DFT results

Compound  Symmetry  Case  Functional  Calculated band gap [eV]
Lu2O2Se  P-3m1  (11-20) surface, 3.7 Å film  HSE06 hybrid DFT  3.14